Crystal, Space group, System, Method, Remark, Result
Na3RbCs2As2, R-3m, -, r2SCAN, doubtful: the cell and its end members may not have kept one structure, formation energy referenced to the R-3m phases of Cs3Na3As2 and Rb3Na3As2 17.07 meV per atom
Zn2PtSi, P63/mmc, in the unit cell of PtZn2Al, PBEsol, -, resistivity ρ at 300 K 22.6 μΩ cm
PNO, Cc, "(001) biaxial strain, ε = +3%", r2SCAN, -, mean atomic volume 13.0 Å³ per atom
ThTeF2, Pmmn, -, HSE06, -, longest center-to-vertex distance in the Te coordination polyhedron 3.703 Å
Tl2KCsO2, Cm, -, PBEsol, -, B0 20 GPa
wurtzite InSb, P63mc, under uniaxial strain of +0.75% in the [0001] direction, LDA, -, "total energy per atom referenced to zero strain 0.480 meV per atom; uniaxial stress (+ tensile, − compressive) 0.604 GPa"
AcMgSiBr, R-3m, -, r2SCAN+D3(BJ), -, electron effective mass 0.53 m0
In4Co4BiSb3, P-43m, +2% uniaxial strain along [110], rVV10, -, electronic density of states near the Fermi level (within about 0.4 eV) 0.769 states/eV per atom